First-principles data

r2SCAN ΔSCF on r2SCAN+rVV10 geometries predicts that a surface O atom (bonded to H and Si, and to Al of the adsorbate; donating an H bond to O; 1.5 Å below the adsorbate-free surface's top heavy atom) beside intact adsorbed Al(NMe2)3 on amorphous SiO2 with 4.1 OH per nm² (coverage 0.69 per nm²) (remark: its lab check passed, but had no case like this; one small patch, and a learned potential made the glass; the surface is metastable, as it has a lower form; at best metastable, as a reacted form is lower) has an O 1s BE (vs. E_vac of the adsorbate-free surface, one-point calibration to experiment) of 539.20 eV, an EB(O 1s) − EB(substrate O 1s) of 0.99 eV, an O 1s initial-state shift vs. the substrate line of 1.12 eV and a final-state component of the O 1s CLS (referenced to the substrate line) of -0.13 eV.